First-principles data

1. amorphous InGaZnO4 of low density (4.75 g/cm³), O atom (bonded to 1 In, 1 Ga and 1 Zn; 3.99 Å from the defect) at interstitial H (charge +1; as a hydroxyl; nearest metals Ga at 2.4 Å, Ga at 2.6 Å, Zn at 2.7 Å, Zn at 2.9 Å and In at 3.2 Å): HSE06 on r2SCAN geometries (remark: such values missed their lab check; a learned potential made the glass) ¹⁷O quadrupolar coupling constant C_Q 4.56 MHz
2. amorphous multicomponent oxide with In, Ga and Zn cations in a mole ratio of 10:1:1, O atom (bonded to 3 In and 1 Ga; 2.83 Å from the defect) (the lower in coupling of 2 such) at an O vacancy holding one H (charge +1; as H on metal; the missing O was bonded to 4 In; nearest metals In at 2.0 Å, In at 2.3 Å, In at 2.6 Å, In at 2.7 Å and Ga at 3.4 Å): HSE06 on r2SCAN geometries (remark: such values missed their lab check; a learned potential made the glass) ¹⁷O quadrupolar coupling constant C_Q -2.95 MHz
3. amorphous multicomponent oxide with In, Ga and Zn cations in a mole ratio of 4:2:3, O atom (bonded to 1 In, 1 Ga and 2 Zn; 3.14 Å from the defect) at an O vacancy (charge 0; the missing O was bonded to 2 In and 2 Ga; nearest metals Ga at 1.5 Å, Ga at 1.9 Å, In at 2.4 Å, In at 2.5 Å and Zn at 3.5 Å): HSE06 on r2SCAN geometries (remark: such values missed their lab check; a learned potential made the glass; it may ionize in a larger cell) ¹⁷O quadrupolar coupling constant C_Q 4.11 MHz
4. amorphous multicomponent oxide with In, Ga and Zn cations in a mole ratio of 1:4:1, O atom (bonded to 1 In and 2 Ga; 2.58 Å from the defect) at an O vacancy (charge 0; the missing O was bonded to 1 In and 2 Ga; nearest metals In at 1.1 Å, Ga at 1.5 Å, Ga at 3.2 Å, Ga at 3.3 Å and Ga at 3.4 Å): r2SCAN (remark: such values missed their lab check; a learned potential made the glass; includes a lasting rearrangement of the glass) ¹⁷O quadrupolar coupling constant C_Q 3.39 MHz, electric field gradient asymmetry parameter 0.66
5. amorphous multicomponent oxide with In, Ga and Zn cations in a mole ratio of 1:1:2, O atom (bonded to 1 In and 2 Ga at 1.82 to 2.27 Å), defect-free, quenched sample 5: r2SCAN (remark: such values missed their lab check; a learned potential made the glass) ¹⁷O quadrupolar coupling constant C_Q 4.01 MHz, electric field gradient asymmetry parameter 0.39
6. amorphous In-Ga-Zn oxide (In:Ga:Zn = 2:1:1), O atom (bonded to 3 In; 2.85 Å from the defect) at an O vacancy holding one H (charge +1; as H on metal; the missing O was bonded to 3 In and 1 Zn; nearest metals Zn at 1.9 Å, In at 2.2 Å, In at 2.4 Å, In at 2.6 Å and In at 3.5 Å): r2SCAN (remark: such values missed their lab check; a learned potential made the glass) ¹⁷O quadrupolar coupling constant C_Q 4.97 MHz, electric field gradient asymmetry parameter 0.17
7. amorphous multicomponent oxide with In, Ga and Zn cations in a mole ratio of 4:1:1, O atom (bonded to 2 In, 1 Ga and 1 Zn at 1.95 to 2.22 Å), defect-free, quenched sample 4: r2SCAN with semicore states (remark: such values missed their lab check; a learned potential made the glass; the sign means little, as η is near 1) ¹⁷O quadrupolar coupling constant C_Q 1.46 MHz
8. amorphous indium gallium oxide with an atomic In:Ga ratio of 1:1, O atom (bonded to 3 Ga at 1.83 to 2.05 Å) (the lower in coupling of 2 such), defect-free, quenched sample 3: r2SCAN (remark: such values missed their lab check; a learned potential made the glass) ¹⁷O quadrupolar coupling constant C_Q 4.75 MHz, electric field gradient asymmetry parameter 0.37
9. amorphous In-Ga-Zn oxide (In:Ga:Zn = 1:2:1), O atom (bonded to 2 In, 1 Ga and 1 Zn; 2.85 Å from the defect) at an O vacancy (charge 0; the missing O was bonded to 1 In, 2 Ga and 1 Zn; nearest metals Ga at 1.6 Å, In at 1.7 Å, Ga at 2.5 Å, Zn at 2.6 Å and In at 3.8 Å): LAK on r2SCAN geometries (remark: such values missed their lab check; a learned potential made the glass) ¹⁷O quadrupolar coupling constant C_Q -3.74 MHz
10. amorphous multicomponent oxide with In, Ga and Zn cations in a mole ratio of 1:3:2, O atom (of a hydroxyl; neighbours Zn at 1.94 Å (which has 4 O), Zn at 1.98 Å (4 O), Zn at 2.16 Å (4 O); H at 0.998 Å; 1.0 Å from the defect) at interstitial H (charge +1; as a hydroxyl; nearest metals Zn at 2.2 Å, Zn at 2.4 Å, Ga at 2.4 Å, Zn at 2.5 Å and Zn at 2.5 Å): LAK on r2SCAN geometries (remark: such values missed their lab check; a learned potential made the glass; the sign means little, as η is near 1) ¹⁷O quadrupolar coupling constant C_Q -4.13 MHz, electric field gradient asymmetry parameter 0.82
11. amorphous multicomponent oxide with In, Ga and Zn cations in a mole ratio of 1:1:4, O atom (bonded to 1 Ga and 3 Zn; 2.67 Å from the defect) at an O vacancy (charge +2; the missing O was bonded to 1 In and 3 Zn; nearest metals Zn at 2.4 Å, Zn at 2.4 Å, Zn at 2.4 Å, In at 2.6 Å and Zn at 3.1 Å): HSE06 on r2SCAN geometries (remark: such values missed their lab check; a learned potential made the glass; includes a lasting rearrangement of the glass) ¹⁷O quadrupolar coupling constant C_Q 1.66 MHz
12. amorphous indium zinc oxide with an atomic In:Zn ratio of 1:1, O atom (bonded to 2 In and 2 Zn; 3.89 Å from the defect) at an O vacancy holding two H (charge 0; as two H on metals; the missing O was bonded to 4 In; nearest metals In at 2.1 Å, In at 2.2 Å, In at 2.2 Å, In at 2.3 Å and Zn at 3.5 Å): r2SCAN (remark: such values missed their lab check; a learned potential made the glass) ¹⁷O quadrupolar coupling constant C_Q 1.83 MHz, electric field gradient asymmetry parameter 0.22